Calculated properties

crystal; space group; theory; remark; ω_max(Γ) [cm-1]
RbCoSe2; I-4m2; HISS; without LO-TO splitting; 276